σ-Ni₂O₇P₂(010) (P2₁/c, no. 14), 14.7 Å thick film
functional: r²SCAN
remark: not the ground state
electron affinity: 5.0 eV

LaCo4Al (P-6m2), Zr substituting for La, 1 in 6
functional: GGA-PBEsol
density of states within about 0.4 eV of the Fermi level: 1.174 states/eV per atom
spin polarisation near the Fermi level: -51.61 %
net spin moment of the cell: 22.91 μB
largest spin moment on one atom: 1.364 μB

Mg₃S₂Te₄Zn₃ (Cm, no. 8)
functional: PBE0
calculated widest gap near the Fermi level: 2.944 eV
calculated gap between filled and empty levels: 2.944 eV

Au₂Si₂Y (I4/mmm, no. 139), point defect In_Si, 1 of 10 replaced
functional: r²SCAN
density of states within about 0.4 eV of the Fermi level: 0.251 states/eV per atom

Al₅CoCuNi₃ (P4mm, no. 99)
functional: r2SCAN+rVV10
density of states within about 0.4 eV of the Fermi level: 0.351 states/eV per atom
spin polarisation near the Fermi level: 2.09 %
largest spin moment on one atom: 0.800 μB

Ag₇Cu (P4/mmm, no. 123)
functional: EAM (force field)
shear modulus (Hill average): 32.74 GPa
Young's modulus (Hill average): 89.41 GPa
elastic constant C11: 167.0 GPa
elastic constant C12: 66.25 GPa
elastic constant C13: 99.12 GPa
elastic constant C33: 133.6 GPa

CoHf₂Sn(100) (P2₁/m, no. 11), 5.4 Å thick film
functional: r2SCAN+rVV10
calculated band gap: 0.0 eV

B20 CrGe(001), 9.4 Å thick film
functional: SevenNet-0 (machine-learned potential)
surface energy: 1.1 J/m2

InSnTe (R-3m, no. 166), 2D form, 2-layer
functional: HSE06+D3(BJ)
electron affinity: 4.4 eV

Ge₂SSe₂Sn (P1, no. 1), neutral point defect S_Se (site 4 of 4), 36-atom supercell
functional: WC
calculated gap between filled and empty levels: 0.055 eV

Cd6Se5Te (Pmm2), neutral Te-on-Se antisite (site 2 of 3), 24-atom cell, from the pure elements
functional: GGA-PBEsol
formation energy: 0.5 eV

HgMgS₂ (Cm, no. 8), point defect Au_Mg (site 2 of 2), 1 of 8 replaced
functional: r2SCAN+D3(BJ)-ATM
net spin moment of the cell: 1 μB
largest spin moment on one atom: 0.263 μB

Mn3Ir2Se8 (C2/m)
functional: r²SCAN
remark: not the ground state
magnetic moment: 0.8 μB/atom

CaLaCuTe3 (P21/m), (010) surface, 6.4 Å film
functional: r²SCAN
surface energy: 0.7 J/m2

RhScZn₄ (F-43m, no. 216), neutral point defect Bᵢ, 24-atom supercell
functional: TM
calculated gap between filled and empty levels: 0.000 eV

Cd₂OS (Cm, no. 8)
functional: r2SCAN+rVV10
calculated widest gap near the Fermi level: 0.599 eV
calculated gap between filled and empty levels: 0.599 eV

In₂SSe₃Zn (Cm, no. 8)
functional: PET-OMat-S (machine-learned potential)
shear modulus (Hill average): 19.34 GPa
Young's modulus (Hill average): 49.19 GPa
highest zone-centre vibration of the computed cell: 283.3 cm⁻¹
energy of mixing from ZnIn2Se4 and ZnIn2S4 in the P-42m structure: 1.742 meV/atom
Poisson's ratio (Hill average): 0.272
longitudinal speed of sound in a polycrystal: 3.559 km/s

B2 AlY
functional: LDA
remark: doubtful: it includes the strain energy of another functional's geometry
formation energy: -0.5 eV/atom

InNi₆Ta (P4/mmm, no. 123), neutral point defect Va_Ni (next to 8 Ni and 4 Ta), 32-atom supercell
functional: r²SCAN
mean outward shift of the defect site's first shell of neighbours: -0.024 Å
largest shift of a host atom: 0.057 Å

BiTe₂ (C2/m, no. 12)
functional: HSE06+D3(BJ)
calculated widest gap near the Fermi level: 0.651 eV
calculated gap between filled and empty levels: 0.651 eV

N₈Si₃Sn₃ (C2, no. 5), point defect Ga_Si (site 2 of 2), 1 of 6 replaced
functional: r2SCAN+rVV10
net spin moment of the cell: 1 μB
largest spin moment on one atom: 0.130 μB

NbO₄Ru (P-42₁m, no. 113)
functional: GGA-PBEsol
lowest optical phonon at the zone centre (negative if imaginary): 137.0 cm⁻¹

Ba3Sr3Sn2O2 (R-3m)
functional: GGA-PBEsol
formation energy: -1.5 eV/atom

Br₃InMg(001) (Pnma, no. 62), 15.1 Å thick film
functional: GGA-PBEsol
ionization potential: 5.5 eV